AlB2-type plutonium diboride, +3% strain applied along the [0001] axis | DFT-PBEsol (remark: not the ground state) | density of states within about 0.2 eV of the Fermi energy: 1.802 states/eV per atom | Fermi-surface average of vF: 1.315 10⁵ m/s | spin polarization near the Fermi level: 73.24 % | maximum spin magnetic moment on a single atom: 3.685 μB | E_strain: 9.390 meV atom⁻¹ | σ_uniaxial (tensile > 0): 8.797 GPa
ScRuSn5 [P4/mmm] | hybrid DFT (HSE06) | density of states within about 0.2 eV of the Fermi energy: 0.415 states/eV per atom | G_Hill: 26.07 GPa | VRH Young's modulus: 70.93 GPa | C11: 118.6 GPa | C12: 65.83 GPa | C13: 68.68 GPa
manganese distannide (MnSn2) [I4/mcm, no. 140], (110)-plane biaxial strain: +2.4%, cell clamped out of plane | mBEEF | density of states within about 0.2 eV of the Fermi energy: 0.637 states/eV per atom | spin polarization near the Fermi level: -34.97 % | maximum spin magnetic moment on a single atom: 3.830 μB; vs expt.: unstrained MnSn2 (CuAl2 (C16) type, I4/mcm): ordered moment = 2.36 μB (for Mn, 77 K, neutron diffraction)
ZrIr7 [Fm-3m] | M11-L | density of states within about 0.2 eV of the Fermi energy: 0.578 states/eV per atom
RhPt5Al4 [P4/mmm, no. 123] | DFT (r2SCAN) (remark: doubtful) | density of states within about 0.2 eV of the Fermi energy: 0.634 states/eV per atom
IrGe [F-43m] | WC | density of states within about 0.2 eV of the Fermi energy: 0.419 states/eV per atom | Fermi-surface average of vF: 7.890 10⁵ m/s
Ba3SrMg4 [P4/mmm], +3% uniaxial strain along [001], other dimensions held | r2SCAN-L | density of states within about 0.2 eV of the Fermi energy: 0.936 states/eV per atom
β-Sn [I41/amd], +2.25% shear strain between [110] and [001] | mTASK | density of states within about 0.2 eV of the Fermi energy: 0.401 states/eV per atom | Fermi-surface average of vF: 14.56 10⁵ m/s
Ta2CoZn [P4/mmm] | rMS-RPBEl | density of states within about 0.2 eV of the Fermi energy: 0.758 states/eV per atom | Fermi-surface average of vF: 3.418 10⁵ m/s
TiNi4In3 [I4/mmm] | DFT (LDA) | density of states within about 0.2 eV of the Fermi energy: 0.445 states/eV per atom
FeV2Si2 [P4/mbm, no. 127] | DFT-PBEsol | density of states within about 0.2 eV of the Fermi energy: 0.711 states/eV per atom | spin polarization near the Fermi level: -22.38 % | maximum spin magnetic moment on a single atom: 1.195 μB
RhPd4Zn5 [P4/mmm], +3% uniaxial strain along [001] | vdW-DF2 | density of states within about 0.2 eV of the Fermi energy: 0.391 states/eV per atom | E_strain: 2.512 meV atom⁻¹ | σ_uniaxial (tensile > 0): 1.103 GPa
V2WGe2 [P4/mbm] | DFT (r2SCAN) | density of states within about 0.2 eV of the Fermi energy: 0.772 states/eV per atom | G_Hill: 92.11 GPa | VRH Young's modulus: 239.8 GPa | C11: 321.0 GPa | C12: 207.5 GPa | C13: 131.6 GPa
In2BiTe [P4/mmm, no. 123] | DFT (r2SCAN) | density of states within about 0.2 eV of the Fermi energy: 0.358 states/eV per atom | Fermi-surface average of vF: 9.922 10⁵ m/s
Hf2Au4Cd3 [P-3m1, no. 164] | DFT-PBEsol | density of states within about 0.2 eV of the Fermi energy: 0.408 states/eV per atom
V5Mn4Cu [P4/mmm, no. 123], at 9 GPa | DFT-PBEsol | density of states within about 0.2 eV of the Fermi energy: 0.552 states/eV per atom